First-principles data

According to DFT-HSE06, an oxygen–oxygen defect pair (O_C–O_i) in 4H-silicon carbide (remark: shallow levels aren't counted) has an upper limit of the stable charge-state range of 2 e and a lowest stable net charge of 0 e.
At the DFT-HSE06 level, a carbon–zirconium defect pair (CO–ZrHf) in m-hafnia (remark: C_O–Zr_Hf(+6) has rearranged away from the named sites; C_O–Zr_Hf(+6) may not be converged; shallow levels aren't counted) shows an upper limit of the stable charge-state range of 6 e.
At the DFT-HSE06 level, a calcium–calcium defect pair (CaZr–CaZr) in baddeleyite (zirconium dioxide) (remark: the host may rearrange around Ca_Zr–Ca_Zr(+1); a lower state of Ca_Zr–Ca_Zr(+1) may be missing; shallow levels aren't counted) shows an upper limit of the stable charge-state range of 1 e.
At the DFT-HSE06 level, a germanium–sulfur defect pair (GeGa–SO) in monoclinic gallium(III) oxide (remark: Ge_Ga–S_O(+5) may not be converged; the host may rearrange around Ge_Ga–S_O(+5); shallow levels aren't counted) shows an upper limit of the stable charge-state range of 5 e.
According to DFT-HSE06, a lithium–silicon defect pair (LiGa–SiGa) in wurtzite gallium(III) nitride (remark: shallow levels aren't counted) has an upper limit of the stable charge-state range of 1 e and a lowest stable net charge of -1 e.
At the DFT-HSE06 level, a selenium–tin defect pair (SeSi–SnSi) in diamond cubic silicon (remark: shallow levels aren't counted) shows an upper limit of the stable charge-state range of 2 e and a lowest stable net charge of 0 e.
At the DFT-HSE06 level, a sulfur–lithium defect pair (S_O–Li_i) in low quartz (silicon dioxide) (remark: S_O–Li_i(+1) is lower with its parts further apart; shallow levels aren't counted) shows an upper limit of the stable charge-state range of 1 e.